DFT results

Task: estimate the r²SCAN result for Gd2S3 [Pnma].
Answer: number of 5d electrons per gadolinium atom in filled states 1.8, number of 4f electrons per gadolinium atom in filled states 7.1, DOS-weighted average of E − E_VBM over occupied Gd 4f states -4.48 eV, number of 3p electrons per sulfur atom in filled states 4.7 and DOS-weighted average of E − E_VBM over occupied S 3p states -2.20 eV

Q: What does r2SCAN+rVV10 give for C10H12CdCl2CuN4O7 [No. 2]?
A: The number of 2p electrons per oxygen atom in filled states is 4.9, the DOS-weighted average of E − E_VBM over occupied O 2p states is -3.81 eV, the number of 2p electrons per nitrogen atom in filled states is 3.2, the DOS-weighted average of E − E_VBM over occupied N 2p states is -4.86 eV, the number of 1s electrons per hydrogen atom in filled states is 0.5 and the DOS-weighted average of E − E_VBM over occupied H 1s states is -6.56 eV.

Task: estimate the r²SCAN result for SnIr2LaSb [No. 129].
Answer: number of 5d electrons per lanthanum atom in filled states 2.2, centroid of the occupied La 5d PDOS (E_F = 0) -2.64 eV, number of 4f electrons per lanthanum atom in filled states 0.2, centroid of the occupied La 4f PDOS (E_F = 0) -1.91 eV, number of 5d electrons per iridium atom in filled states 8.2 and centroid of the occupied Ir 5d PDOS (E_F = 0) -2.89 eV

Q: What does r²SCAN give for V2LuK3O8 [No. 11]?
A: The number of 3p electrons per potassium atom in filled states is 6.0, the DOS-weighted average of E − E_VBM over occupied K 3p states is -11.27 eV, the number of 5d electrons per lutetium atom in filled states is 1.2, the DOS-weighted average of E − E_VBM over occupied Lu 5d states is -2.46 eV, the number of 4f electrons per lutetium atom in filled states is 14 and the DOS-weighted average of E − E_VBM over occupied Lu 4f states is -1.31 eV.